Compound; Space group; System; Functional; Remark; Surface energy [J/m2]
HfMoAl; Cmcm; (110) surface; DFT (r2SCAN); -; 2.27
(311) Ca3Ga2Ge4O14 surface; #5; -; DFT (r2SCAN); -; 1.08
(02-21) O2ScY surface; #166; -; DFT-PBEsol; perhaps lowered by a distortion; 1.10
TlHgCl3; Pnma; (102) surface; r2SCAN+rVV10; -; 0.33